At the B1WC level, BaSrLaBiO6 [Cm] shows a computed minimum vertical band gap of 3.703 eV and a median optical transition energy of 9.156 eV.
At the sX-LDA level, Li2BeSiTe4 [P1] (+1.5% biaxial strain in the (001) plane) shows a computed minimum vertical band gap of 0.966 eV.
At the HSEsol level, C4H2N2O4 [P21/c] (at a pressure of 3 GPa) shows a computed minimum vertical band gap of 3.627 eV.
According to DD-r²SCANH, CdHfO3 (cadmium hafnate) [I4/mcm] has a computed minimum vertical band gap of 3.082 eV.